Computed values

When PbLi2Si (space group F-43m) is calculated with PBEsol, the formation enthalpy is 0.00 eV per atom. When TaMnCoAl (space group F-43m) (+2.4% biaxial strain in the (110) plane) is calculated with PBEsol, the cell volume per atom is 13.1 Å3/atom. When TaCo3Si5 (space group I-4m2) is calculated with HSE06, the formation enthalpy is -0.31 eV per atom. When Mg3YLu2Pd2Au (space group Amm2) is calculated with HSE06, the calculated band gap E_g is 0.00 eV.